aq. HO2⁻ oxidation of Ge(SiH3)2(OH)-SiH3 (Ge-Si bond, cluster model for SiGe), 3 additional explicit water molecules, 1 M etchant, stepwise oxidation | r²SCAN-D4/SMD//B3LYP-D4 (remark: this method missed its lab check) | Gibbs energy of the product complex relative to the separated reactants (25 °C): -439.7 kJ/mol
splitting of the Ge-Ge bond by aqueous F⁻ in the GeH2(OH)-GeH3 cluster representing germanium, 3 additional explicit H₂O, etchant at 1 mol L⁻¹, associative reaction path | LC-ωPBE-D3(BJ)/SMD//B3LYP-D4 (remark: this method missed its lab check) | Gibbs energy of the product complex relative to the separated reactants (25 °C): 47.1 kJ/mol
H3PO4-induced splitting of InCl2(H2O)-AsH2 (InAs model cluster) at its In–As bond under aqueous conditions, 1 M etchant, 3 more waters treated explicitly, bond from the metal to the incoming group forms first | r²SCAN-D4/SMD//B3LYP-D4 (remark: this method missed its lab check; includes the metal's uptake of water; the metal may hold too few waters) | Gibbs energy of the product complex relative to the separated reactants (25 °C): 24.1 kJ/mol
HF-induced splitting of Si(OH)3-OSi(OH)3 (SiO2 model cluster) at its Si–O bond under aqueous conditions, 3 additional explicit H₂O, etchant at 1 mol L⁻¹, associative reaction path | ωB97M-V/C-PCM//B3LYP-D4 (remark: this method missed its lab check) | Gibbs energy of the product complex relative to the separated reactants (25 °C): 1.8 kJ/mol
aqueous cleavage of the Hf-O bond of Hf(OH)3-OY(OH)2(H2O) (a cluster model of doped or mixed HfO2) by HF with H3O⁺, pathway with the new ligand coordinating to the metal first, 3 additional explicit waters, preformed etchant complex at 1 mol/L | PBE0-D3(BJ)/SMD//B3LYP-D4 (remark: this method missed its lab check; includes the metal's uptake of water; the metal may hold too few waters; forms with a further bridge, which can be much lower, were left out) | Gibbs energy of the product complex relative to the separated reactants (25 °C): -169.9 kJ/mol
the aqueous cleavage of the Ge-O bond of GeCl3-OGeH3 (a cluster model of GeO2) by acid hydrolysis with H3O⁺, 3 further explicit waters, etchant at 1 mol/L, associative path | ωB97M-V/SMD//B3LYP-D4 (remark: this method missed its lab check) | Gibbs energy of the product complex relative to the separated reactants (25 °C): 42.0 kJ/mol
the aqueous cleavage of the Si-N bond of Si(NH2)2(OH)-N(SiH3)2 (a cluster model of silicon nitride) by H3PO4, 3 further explicit waters, etchant at 1 mol/L, associative path | PBE0-D3(BJ)/SMD//B3LYP-D4 (remark: this method missed its lab check) | Gibbs energy of the product complex relative to the separated reactants (25 °C): -34.0 kJ/mol
H3PO4-induced splitting of YCl2(H2O)-OY(OH)2(H2O) (Y2O3 model cluster) at its Y–O bond under aqueous conditions, 1 M etchant, 3 more waters treated explicitly, bond from the metal to the incoming group forms first | ωB97M-V/C-PCM//B3LYP-D4 (remark: this method missed its lab check; includes the metal's uptake of water; the metal may hold too few waters; forms with a further bridge, which can be much lower, were left out) | Gibbs energy of the product complex relative to the separated reactants (25 °C): -180.5 kJ/mol
aqueous cleavage of the Si-N bond of Si(SiH3)(NH2)2-NHSiH3 (a cluster model of silicon-rich nitride) by H3PO4, 3 additional explicit H₂O, etchant at 1 mol L⁻¹, associative reaction path | PBE0-D3(BJ)/SMD//B3LYP-D4 (remark: this method missed its lab check) | Gibbs energy of the product complex relative to the separated reactants (25 °C): -41.1 kJ/mol
aqueous cleavage of the Si-O bond of SiF3-OPO(OH)2 (a cluster model of phosphosilicate glass) by HF with H3O⁺, extra explicit H2O: 3, etchant: 1 mol/L, preassociated, mechanism: associative | r²SCAN-D4/SMD//B3LYP-D4 (remark: this method missed its lab check) | Gibbs energy of the product complex relative to the separated reactants (25 °C): -20.5 kJ/mol
Si-Ge bond breaking by HF2⁻(aq) in SiGe modeled as a SiF3-GeH3 cluster, 3 additional explicit H₂O, etchant at 1 mol L⁻¹, associative reaction path | ωB97M-V/SMD//B3LYP-D4 (remark: this method missed its lab check; a structure keeps a stray imaginary mode) | Gibbs energy of the product complex relative to the separated reactants (25 °C): -145.5 kJ/mol
Hf-O bond breaking by HF2⁻(aq) in HfO2 modeled as a Hf(OH)3-OHf(OH)3 cluster, no further explicit waters, etchant at 1 mol/L, a path on which the metal first binds the new group | ωB97M-V/C-PCM//B3LYP-D4 (remark: this method missed its lab check; includes the metal's uptake of water; the metal may hold too few waters; with so few waters the separated reactants lie too high, so the etchant seems too reactive; forms with a further bridge, which can be much lower, were left out) | Gibbs energy of the product complex relative to the separated reactants (25 °C): -87.1 kJ/mol
Ge–O bond cleavage in Ge(OH)3-OGe(OH)3 (a cluster model of GeO2) by aqueous NH2OH attacking through its O atom, 3 additional explicit H₂O, etchant at 1 mol L⁻¹, associative reaction path | ωB97M-V/C-PCM//B3LYP-D4 (remark: this method missed its lab check) | Gibbs energy of the product complex relative to the separated reactants (25 °C): 23.1 kJ/mol
water attack on cluster-modeled SiO2 (Si(OSiH3)2(OCH3)-OSiH3) with Si-O bond rupture in aqueous solution, +3 explicit H2O, pure H2O, associative | r²SCAN-D4/SMD//B3LYP-D4 (remark: this method missed its lab check) | Gibbs energy of the product complex relative to the separated reactants (25 °C): 22.2 kJ/mol
the aqueous cleavage of the Si-N bond of Si(NH2)(OH)2-NH2 (a cluster model of silicon nitride) by acid hydrolysis with H3O⁺, 3 further explicit waters, etchant at 1 mol/L, associative path | DLPNO-CCSD(T)/CBS//B3LYP-D4 plus ωB97M-V/SMD solvation (remark: this method missed its lab check) | Gibbs energy of the product complex relative to the separated reactants (25 °C): -95.4 kJ/mol
reaction of Ti(OH)3–OTi(OH)3 (model compound for TiO2) with HF and the H3O⁺ ion that cleaves the Ti–O linkage in water, pathway with the new ligand coordinating to the metal first, 3 additional explicit waters, preformed etchant complex at 1 mol/L | ωB97M-V/SMD//B3LYP-D4 (remark: this method missed its lab check; includes the metal's uptake of water; the metal may hold too few waters; forms with a further bridge, which can be much lower, were left out) | Gibbs energy of the product complex relative to the separated reactants (25 °C): -38.2 kJ/mol
Si–Si bond cleavage in the silicon cluster model Si(SiH3)2(OH)-SiH3 by OH⁻ in the presence of N(CH3)4⁺ in aqueous solution, extra explicit H2O: 3, etchant: 1 mol/L, preassociated, mechanism: associative | ωB97M-V/C-PCM//B3LYP-D4 (remark: this method missed its lab check) | Gibbs energy of the product complex relative to the separated reactants (25 °C): -112.5 kJ/mol
aqueous cleavage of the Sn-O bond of Sn(OH)3-OGa(OH)2(H2O) (a cluster model of an oxide of In, Ga, Zn or Sn, such as IGZO or ITO) by oxalic acid, 1 M etchant, 3 more waters treated explicitly, bond from the metal to the incoming group forms first | ωB97M-V/C-PCM//B3LYP-D4 (remark: this method missed its lab check; includes the metal's uptake of water; the metal may hold too few waters; forms with a further bridge, which can be much lower, were left out) | Gibbs energy of the product complex relative to the separated reactants (25 °C): -94.3 kJ/mol
the aqueous cleavage of the Si-O bond of Si(OH)2F-OSiH3 (a cluster model of SiO2) by two HF, 3 further explicit waters, etchant at 1 mol/L, its parts already together, associative path | ωB97M-V/C-PCM//B3LYP-D4 (remark: this method missed its lab check) | Gibbs energy of the product complex relative to the separated reactants (25 °C): 12.5 kJ/mol
Ge–Si bond cleavage in Ge(SiH3)(OH)2-SiH3 (a cluster model of SiGe) by aqueous F⁻ in the presence of NH4⁺, extra explicit H2O: 3, etchant: 1 mol/L, preassociated, mechanism: associative | r²SCAN-D4/SMD//B3LYP-D4 (remark: this method missed its lab check) | Gibbs energy of the product complex relative to the separated reactants (25 °C): 0.6 kJ/mol
aqueous cleavage of the Sn-O bond of Sn(OH)3-OZn(OH)(H2O)2 (a cluster model of an oxide of In, Ga, Zn or Sn, such as IGZO or ITO) by HF, 1 M etchant, 3 more waters treated explicitly, bond from the metal to the incoming group forms first | ωB97M-V/SMD//B3LYP-D4 (remark: this method missed its lab check; includes the metal's uptake of water; the metal may hold too few waters; forms with a further bridge, which can be much lower, were left out) | Gibbs energy of the product complex relative to the separated reactants (25 °C): -90.1 kJ/mol
the aqueous cleavage of the Ga-O bond of GaF2(H2O)-OGa(OH)2(H2O) (a cluster model of Ga2O3) by H3PO4, 3 further explicit waters, etchant at 1 mol/L, a path on which the metal first binds the new group | r²SCAN-D4/SMD//B3LYP-D4 (remark: this method missed its lab check; includes the metal's uptake of water; the metal may hold too few waters; forms with a further bridge, which can be much lower, were left out) | Gibbs energy of the product complex relative to the separated reactants (25 °C): -32.5 kJ/mol
the aqueous cleavage of the Si-Ge bond of Si(GeH3)2(OH)-GeH3 (a cluster model of SiGe) by OH⁻, 3 further explicit waters, etchant at 1 mol/L, associative path | r²SCAN-D4/SMD//B3LYP-D4 (remark: this method missed its lab check) | Gibbs energy of the product complex relative to the separated reactants (25 °C): -81.1 kJ/mol
the aqueous cleavage of the Si-O bond of Si(OSiH3)(OH)F-OSiH3 (a cluster model of SiO2) by water (helped by H3PO4), 3 further explicit waters, etchant at 1 mol/L, associative path | ωB97M-V/C-PCM//B3LYP-D4 (remark: this method missed its lab check) | Gibbs energy of the product complex relative to the separated reactants (25 °C): 30.6 kJ/mol
the aqueous cleavage of the Si-Si bond of SiF3-Si(SiH3)3 (a cluster model of silicon) by water, 3 further explicit waters, in pure water, associative path | PBE0-D3(BJ)/SMD//B3LYP-D4 (remark: this method missed its lab check) | Gibbs energy of the product complex relative to the separated reactants (25 °C): -63.8 kJ/mol
aqueous acid attack by H3O⁺ on cluster-modeled low-k organosilicate (SiF3-CH3) with hydrolytic Si-C bond rupture, 1 further explicit water, etchant at 1 mol/L, associative path | DLPNO-CCSD(T)/CBS//B3LYP-D4 plus ωB97M-V/SMD solvation (remark: this method missed its lab check; a structure keeps a stray imaginary mode; with so few waters the separated reactants lie too high, so the etchant seems too reactive) | Gibbs energy of the product complex relative to the separated reactants (25 °C): -15.3 kJ/mol
aqueous cleavage of the In-O bond of In(OH)2(H2O)-OZn(OH)(H2O)2 (a cluster model of an oxide of In, Ga, Zn or Sn, such as IGZO or ITO) by HF, 1 M etchant, 3 more waters treated explicitly, bond from the metal to the incoming group forms first | LC-ωPBE-D3(BJ)/SMD//B3LYP-D4 (remark: this method missed its lab check; includes the metal's uptake of water; the metal may hold too few waters; forms with a further bridge, which can be much lower, were left out) | Gibbs energy of the product complex relative to the separated reactants (25 °C): -14.8 kJ/mol
F⁻-induced rupture of the Si–Si bond in the model silicon cluster SiH(SiH3)2-SiH3 in water with NH4⁺ present, extra explicit H2O: 3, etchant: 1 mol/L, preassociated, mechanism: associative | LC-ωPBE-D3(BJ)/SMD//B3LYP-D4 (remark: this method missed its lab check) | Gibbs energy of the product complex relative to the separated reactants (25 °C): -2.0 kJ/mol
cleavage of the Si–Ge bond by aqueous F⁻ in the Si(GeH3)(OH)2-GeH3 cluster model of SiGe, 3 additional explicit H₂O, etchant at 1 mol L⁻¹, associative reaction path | ωB97M-V/C-PCM//B3LYP-D4 (remark: this method missed its lab check) | Gibbs energy of the product complex relative to the separated reactants (25 °C): -73.5 kJ/mol
aqueous reaction Si(NH2)2(OH)-NHSiH3 + F⁻ (Si–N cleavage, SiN_x cluster model), 3 additional explicit H₂O, etchant at 1 mol L⁻¹, associative reaction path | PBE0-D3(BJ)/SMD//B3LYP-D4 (remark: this method missed its lab check) | Gibbs energy of the product complex relative to the separated reactants (25 °C): 11.4 kJ/mol
cleavage of the Al–O bond by H2O2 (O–O bond retained) in water for the AlF2(H2O)-OAl(OH)2(H2O) cluster model of Al2O3, 1 M etchant, 3 more waters treated explicitly, bond from the metal to the incoming group forms first | LC-ωPBE-D3(BJ)/SMD//B3LYP-D4 (remark: this method missed its lab check; includes the metal's uptake of water; the metal may hold too few waters; forms with a further bridge, which can be much lower, were left out) | Gibbs energy of the product complex relative to the separated reactants (25 °C): 12.2 kJ/mol
reaction of Si(OSiH3)F2–OSiH3 (model compound for SiO2) with HF and the H3O⁺ ion that cleaves the Si–O linkage in water, extra explicit H2O: 3, etchant: 1 mol/L, preassociated, mechanism: associative | PBE0-D3(BJ)/SMD//B3LYP-D4 (remark: this method missed its lab check) | Gibbs energy of the product complex relative to the separated reactants (25 °C): 39.9 kJ/mol